harmonic transition-state theory on optB88-vdW//rev-vdW-DF2 predicts that AlH(CH₃)₂(a) → Al(CH₃)₂(a) + H(a) on Al-terminated Al₃Ta(110) predosed to a coverage of 17.9 Ta atoms/nm² (1.4 nm² cell) (remark: the same calculation in rev-vdW-DF2 missed its lab check on clean surfaces' barriers; it may split as it lands) has a log10(k_f/s⁻¹) at 200 °C of 11.6, a log10(k_f/s⁻¹) at 300 °C of 12.0 and a log10(k_f/s⁻¹) at 400 °C of 12.2. r2SCAN ΔSCF on r2SCAN+rVV10 geometries gives a surface Zn atom (bonded to 2 F and O, and to Cl of the adsorbate; 1.3 Å below the adsorbate-free surface's top heavy atom) beside reacted HCl (split into Cl (on Zn) and H (on O)) on fluorinated wurtzite ZnO(10-10), with 11.9 F per nm² (coverage 0.75 per nm²) (remark: its lab check passed, but had no case like this; the surface is metastable, as it has a lower form; its calibration, in a metal, may not carry over; other products may be lower) a Zn 2p3/2 core-level binding energy (CLBE, from the surface's pre-adsorption vacuum level, aligned to one measured peak) of 1028.86 eV. rev-vdW-DF2 gives interstitial hydrogen just below the aluminum (111) surface (2.0 H atoms/nm², most stable site 2.15 to 4.3 Å deep) an E_abs(H) vs. ½ H₂(g) (exothermic if < 0) of 0.57 eV. RPBE predicts that a single antimony adatom on a bare NiAl(110) surface (remark: the same calculation in r2SCAN+rVV10 missed its lab check on barriers) has a lowest hopping diffusion barrier of 0.474 eV and an adatom migration barrier for hopping in the second most favorable direction of 0.522 eV. transition-state theory with Eckart tunneling on r2SCAN-D4//ωB97X-D3(BJ) gives TaCl₄I + HI → TaCl₃I₂ + HCl (gas-phase protonolysis) (remark: the same calculation in ωB97M-V missed its lab check on rates) a log10 k at 100 °C (high-pressure limit, k in cm³ molecule⁻¹ s⁻¹) of -16.6, a log10 k at 200 °C (high-pressure limit, k in cm³ molecule⁻¹ s⁻¹) of -16.0, a log10 k at 300 °C (high-pressure limit, k in cm³ molecule⁻¹ s⁻¹) of -15.5 and a log10 k at 400 °C (high-pressure limit, k in cm³ molecule⁻¹ s⁻¹) of -15.2. PBE0-D3(BJ)//ωB97X-D3(BJ) gives the gas-phase dissociative ionization e⁻ + BMe2(dmae) → BMe(dmae)⁺ + CH3 + 2 e⁻ (dmae: 2-dimethylaminoethoxo) (remark: not checked against measurements) a thermochemical reaction threshold ΔE(0 K) of 7.73 eV. r2SCAN+rVV10 predicts that P42/nmc tetragonal Hf₀.₅Zr₀.₅O₂:C (1.56% of anion sites) with charge-compensating V_O (1.56% of O sites) (stress-free, one quasi-random Hf16Zr16CO62 cell) has an effective number of nearest neighbors of Hf of 6.5, an average bond distance of Hf to its bonded neighbors of 2.134 Å, an effective number of nearest neighbors of Zr of 6.7, an average bond distance of Zr to its bonded neighbors of 2.159 Å, an effective number of nearest neighbors of O of 3.3 and an average bond distance of O to its bonded neighbors of 2.146 Å. HSE06 on r2SCAN geometries gives an O atom (bonded to 2 In and 1 Ga at 1.82 to 2.17 Å) (the lower in coupling of 2 such) in indium gallium oxide (amorphous, 3 In per 1 Ga) (defect-free, quenched sample 6) (remark: such values missed their lab check; a learned potential made the glass) a ¹⁷O quadrupolar coupling constant C_Q of 4.72 MHz. r2SCAN gives off-center F_Ir paired with off-center O_Ir in Ir (Fm3̄m, #225) (108-site supercell, 2.22 Å apart, on lattice sites 2.72 Å apart, sharing no host neighbours, F beside 3 Ir, O beside 2 Ir) a nearest O–Ir separation of 1.92 Å and an off-centre shift of oxygen relative to its lattice site of 1.20 Å. G0W0@ωB97X-D3(BJ)//ωB97X-D3(BJ) gives gaseous IrCl3(NH2) (name: amidotrichloroiridium) (remark: not checked against measurements) a binding energy of occupied level 1, counted from the highest, with levels of like energy grouped of 9.8 eV, a binding energy of occupied level 2, counted from the highest, with levels of like energy grouped of 10.0 eV, a binding energy of occupied level 3, counted from the highest, with levels of like energy grouped of 10.3 eV, a binding energy of occupied level 4, counted from the highest, with levels of like energy grouped of 11.0 eV, a binding energy of occupied level 5, counted from the highest, with levels of like energy grouped of 11.3 eV and a binding energy of occupied level 6, counted from the highest, with levels of like energy grouped of 11.6 eV. HSE06-D3(BJ)//r2SCAN+rVV10 gives the reaction O-Ta(NMe2)4* + OH → O-Ta(NMe2)3(NMeCH2)* + H2O (hydrogen abstraction by a radical; following O-H* + Ta(NMe2)5 → O-Ta(NMe2)4* + HNMe2; the grafted Ta is bonded to one O of the surface) on SiO₂(101) (α-cristobalite, 4.9 single silanols/nm²) (1.63 nm² cell) (remark: not checked against measurements; no saddle was found) an overall energy barrier including desorption (largest rise from any state to a subsequent one) of 0.23 eV. optB86b-vdW on r2SCAN geometries predicts that the Si_{V} defect in VN (P6̄m2, #187) (remark: not checked against measurements) has a dissolution energy of Si with elemental bulk Si and V as reference states of 3.78 eV.